Calculated properties

(10-10) TiNbC2 surface [R-3m], 3.6-Å-thick slab; GGA-PBEsol (remark: doubtful: it includes the strain energy of another functional's geometry); E_surf: 3.22 J/m2
ScBi2GaO6 [R3], Ge substituting for Bi (site 1 of 2), 1 in 8; GGA-PBEsol; computed maximum gap around the Fermi energy: 1.941 eV; computed energy of the lowest unoccupied state relative to the highest occupied state: 0.490 eV
GeCrTe3 [R-3]; PBE+D3(BJ); formation energy from the elements: -0.18 eV/atom
PtS2 [P-3m1], sheet, 2 monolayers; optB88-vdW; conduction-band effective mass: 0.39 m0
MoRu [P-6m2], neutral Mo-site vacancy, in the ruthenium-rich limit, using a cell of 36 atoms; GGA-PBE; formation energy E_f: 2.61 eV
FePtNi6 [Fm-3m], Au dopant on a Pt site, 1 out of 4; MACE-MPA-0 (machine-learned potential); energy of substitution: 0.95 eV
(11-20) AuAlTe2 surface [P3m1], 6.6-Å-thick slab; PET-OMat-S (machine-learned potential); E_surf: 0.05 J/m2
Bi2O2Te [I4/mmm]; GGA-PBEsol; DOS within ~0.2 eV of E_F: 0.056 states/eV per atom
(1 1 0) half-Heusler TiFeSb surface, 10.4-Å-thick slab; BLYP; work function: 3.43 eV
LaIrSi3 [I4mm], Al dopant on a Si site (5-fold site), x_Al = 16.7%; r²SCAN; cell parameter a: 4.313 Å; cell length c: 9.922 Å; mean dopant–neighbour distance over the 5 closest atoms: 2.642 Å; change in cell volume per atom: 1.677 %
W3S4Se2 [Cm], sheet, 1L; DFT-LDA; computed minimum direct band gap: 1.881 eV
Ta2O5 [Cmmm], F dopant on an O site (site 3 of 3), 1 out of 20; GGA-PBE; energy of substitution: 0.47 eV